{"compound": "IrPdZnGa", "space_group": "F-43m", "method": "r2SCAN", "computed band gap [eV]": 0.00}